First-principles data

We ran r2SCAN meta-GGA on an O atom (bonded to 1 Ga and 3 Zn; to 1 In, 1 Ga and 2 Zn without the defect; 2.59 Å from the defect) at interstitial H (charge -1; as H on metal; nearest metals In at 1.8 Å, Zn at 1.9 Å, Zn at 2.1 Å, Zn at 2.3 Å and In at 3.2 Å) in InGaZnO<sub>4</sub> (amorphous, quench rate = 3 K/ps) (remark: such values missed their lab check; a learned potential made the glass; usually not the lowest form at this charge; includes a lasting rearrangement of the glass) and found that its quadrupole coupling C_Q of ¹⁷O is 2.78 MHz and its field-gradient asymmetry η is 0.70.